Simulation summary

formula & symmetry & theory & cell volume per atom [Å³/atom] \\
\hline
CdMgS2 & #115 & r²SCAN & 24.0 \\